Simulation summary

## fully passivated Ge(100)-2×1 with one SH on each dimer atom along one side of the row and one H on each along the other, band of the S-H stretch of SH bonded to Ge and Hf (one mode per cell) at the reacting site after the step S-H* + HfCl4 → S-HfCl3* + HCl, supercell cross-section 1.3 nm²
r2SCAN+rVV10 results
remark: not checked against measurements; the product may have lower forms
out-of-plane IR intensity per cell: 0.4 km/mol

## rhombohedral bismuth triselenide (space group #166), B_Bi, each chemical potential set to the energy per atom of the pure element
rev-vdW-DF2 with HSE06 band edges results
remark: not checked against measurements
midgap formation energy: 1.70 eV
lowest-formation-energy charge state at midgap: 0.00 e

## (101)-oriented α-cristobalite SiO2 with a single-silanol surface concentration of 4.9 × 10¹⁴ cm⁻², Mn atom (in C5H5Mn; bonded to 5 C, and to 2 O of the surface) of the adsorbed product of the step O-H* + MnCp2 → O-Mn(C5H5)* + CpH, coverage 0.61 × 10¹⁴ cm⁻²
r2SCAN+rVV10 results
remark: the product may have lower forms
minimum bond distance r_min(Mn–C): 2.33 Å
max. Mn-C bond distance: 2.39 Å
shortest Mn–O_surf bond distance: 1.94 Å
max. Mn-O bond length (adsorbate-substrate): 2.31 Å
vertical position with respect to the top non-H surface atom prior to adsorption: 0.9 Å

## amorphous In-Ga oxide (In:Ga = 1:5), O atom (bonded to 2 In and 2 Ga; 2.47 Å from the defect) at interstitial H (charge -1; as H on metal; nearest metals Ga at 1.7 Å, In at 1.8 Å, Ga at 2.3 Å, In at 2.8 Å and Ga at 3.6 Å)
HSE06 on r2SCAN geometries results
remark: such values missed their lab check; a learned potential made the glass; usually not the lowest form at this charge
¹⁷O NMR quadrupolar coupling parameter C_Q: 1.56 MHz

## TaN(100) (cubic, clean, distorted), C atom (bonded to H and 2 C, and to Ta of the surface; C-C 1.38 to 1.46 Å, C-surface Ta 2.74 Å; one of 2 alike) of intact adsorbed CoCp2, coverage 0.65 × 10¹⁴ cm⁻²
RPBE ΔSCF on r2SCAN+rVV10 geometries results
remark: its lab check passed, but had no case like this; the thin slab distorts; the surface is metastable, as it has a lower form; partly dissociated, with a bond stretched by over 18%; the slab is probably too thin, so it may be 0.4 eV off
C 1s core-level binding energy relative to EF (calibrated against one experimental peak): 284.45 eV

## HZO (space group #7), Co_Hf, polar orthorhombic phase, Hf and Zr in alternate (001) planes, charge +1, spin 1, about C1 symmetry, nucleus: O with 1 Co at 1.88 Å, 1 Hf at 2.14 Å and 2 Zr at 2.15 to 2.30 Å, 1.88 Å from the atom with the most spin
r2SCAN on HSE06 geometries results
remark: a lower, rearranged state exists; the ground state is unsure
¹⁷O quadrupolar coupling constant CQ: -5.09 MHz
spin-up minus spin-down electron count in the atom's Voronoi cell: -0.033 electrons

## In-Ga-Zn oxide (amorphous, 2:1:3 metal atomic ratio), O atom (neighbours Ga at 1.85 Å (which has 4 O), Zn at 1.93 Å (4 O), Zn at 1.98 Å (4 O); 2.48 Å from the defect) at an O vacancy holding one H (charge -1; as H on metal; the missing O was bonded to 2 In and 1 Ga; nearest metals In at 1.9 Å, Ga at 1.9 Å, In at 2.4 Å, Zn at 2.6 Å and Zn at 3.3 Å)
r2SCAN results
remark: such values missed their lab check; a learned potential made the glass; it may ionize in a larger cell; metals trap two of the electrons, and in HSE06 such forms are almost never as stable as charge +1
¹⁷O NMR quadrupolar coupling parameter C_Q: 4.79 MHz
asymmetry parameter of the nuclear quadrupole interaction: 0.72

## Co(CH3N(CH3)CH2CHN(CH3)CH3)Cl2 on Co(0001)
rev-vdW-DF2 results
remark: some starts fell apart, so it may be short-lived
sum of net atomic Bader charges over the adsorbate: -0.68 e
work function shift on adsorption at 1 adsorbate per 1.33 nm²: -1.32 eV
ω_max of the adsorbate (harmonic): 3088 cm⁻¹

## (110)-oriented rutile TiO2 with a bare surface, ligand transfer O* + PCl3 → O-PCl2* + Cl*, which hands Cl to a top Ti atom (originally bonded to 5 O), 1.15 nm^2 surface supercell
r2SCAN+rVV10 results
remark: not checked against measurements; a higher saddle may lie on the way; a lower path may exist; a spin crossing wasn't calculated; its electronic state is in doubt; other bonds change too; sensitive to the slab's thickness; the saddle covers only a later part of the step
transition-state energy relative to the separated reactants: -0.82 eV

## Ru(0001) + 1/4 ML O (hcp hollows, 2×2), band of the antisymmetric N-C stretch of CH3 bonded to N (mixed with the rock of CH3 bonded to N; the higher in wavenumber of 2 such; 2 modes per cell) at the reacting site after the step Hf(NMe2)4 → Hf(NMe2)3* + NMe2*, supercell cross-section 1.0 nm²
PBEsol results
remark: such values missed their lab check in r2SCAN+rVV10; the product may have lower forms
harmonic freq. (intensity-weighted avg.): 1159 cm⁻¹

## Mn/Al(100) (single adatom)
transition-state theory on PBEsol with r2SCAN+rVV10's prefactor results
remark: the same calculation in r2SCAN+rVV10 missed its lab check on barriers; the prefactor is assumed, and may be tenfold off; only a scale, as the barrier is under 3 kT
site-exchange rate per path with a top-layer atom, 250 °C: 6.7e+11 s⁻¹
site-exchange rate per path with a top-layer atom, 400 °C: 1.1e+12 s⁻¹

## solid Mn(C7H11)(CO)3 (C7H11 has SMILES C=C(C)[CH-]C(=C)C), molecular solid, space group: P21/m, formula units per primitive cell: 2
rev-vdW-DF2 results
remark: this method missed its lab check on differences between like compounds; melting and decomposition are ignored; this method overstates metal-organics' vapor pressures, on average over tenfold; this functional's sublimation energies depend on the pseudopotentials
common logarithm of the equilibrium vapor pressure in Pa at 0 °C: -0.7
common logarithm of the equilibrium vapor pressure in Pa at 25 °C: 0.6
common logarithm of the equilibrium vapor pressure in Pa at 50 °C: 1.8
common logarithm of the equilibrium vapor pressure in Pa at 100 °C: 3.6
T_sub(P_vap = 1 Torr): 331 K

## surface reaction Al(CH3)2Cl(ads) → Al(CH3)2(ads) + Cl(ads) on Al/Ni-terminated NiAl(110) initially covered with CH3 at 7.5 per nm², cell cross-section 0.94 nm^2
harmonic transition-state theory on RPBE//rev-vdW-DF2 results
remark: an adsorbed state may be short-lived; the layer has a lower arrangement that the search missed; the barrier may be far too high, as the path may not begin at the reactant's lowest pose; the layer rearranges into a higher form than its reference, and a lower one may exist; the reactant is unbound in this method, so this means little
200 °C forward rate constant, log10(k/s⁻¹): -8.0
300 °C forward rate constant, log10(k/s⁻¹): -4.9
400 °C forward rate constant, log10(k/s⁻¹): -2.7

## pristine (-111) facet of m-ZrO2, C atom (bonded to O and W, and to O of the surface) of intact adsorbed W(CO)6, coverage 0.75 × 10¹⁴ cm⁻²
r2SCAN+rVV10 results
d(C–O): 1.27 Å
d(C–W): 2.22 Å
C(adsorbate)-O(surface) bond distance: 1.32 Å
vertical position with respect to the top non-H surface atom prior to adsorption: 1.2 Å

## β-Si3N4(0001) with 6.0 NH2 and 6.0 NH per nm², band of the antisymmetric C-H stretch of CH3 bonded to C (2 modes per cell) at the reacting site after the step N-Hf(NH2)(NEtMe)2* + NH3 → N-Hf(NH2)2(NEtMe)* + HNEtMe (earlier: Hf(NEtMe)4 binds at N-H and loses NEtMe as HNEtMe, then NH3 replaces the grafted group's NEtMe with NH2, releasing HNEtMe), 1.5 nm² cell
rev-vdW-DF2 results
remark: the product may have lower forms
mean length of the bonds involved in the stretch: 1.102 Å

## the reaction 5 MoI4(g) + 3 SiHCl3(g) + 3 H2(g) → Mo5Si3(s) + 10 I2(g) + 9 HCl(g)
ωB97M-V with measured sublimation enthalpies and rev-vdW-DF2's formation energy of the solid results
remark: this method missed its lab check
enthalpy of reaction at 298 K: 3.92 eV